First-principles data

Task: estimate the r2SCAN+U result for SrTi2Nb2O6 (P4/mmm) (remark: the crystal is unstable).
Answer: energy required to liberate one O₂ molecule 8.43 eV per molecule

Q: What does r2SCAN+U give for wolframite-type MnMoO₄ (species: O2)?
A: The energy required to liberate one O₂ molecule is 4.32 eV per molecule and the first-stage gravimetric O₂ release capacity is 5.0 %.